DFT results

the first transition state encountered when aqueous F⁻ breaks the In-N bond of In(OH)<sub>2</sub>(H<sub>2</sub>O)-NHIn(OH)<sub>2</sub>(H<sub>2</sub>O) (a cluster representing InN) (3 further explicit waters, etchant at 1 mol/L, a path on which the metal first binds the new group; at this point: In-F forms) was studied in ωB97M-V/SMD//B3LYP-D4, where its Wiberg bond order between the central In and the leaving N equals 0.50, its q<sub>IAO</sub>(central In) equals 1.58 e, its IAO partial charge of the leaving nitrogen atom equals -1.01 e and its Wiberg bond index of the forming In–F bond equals 0.08.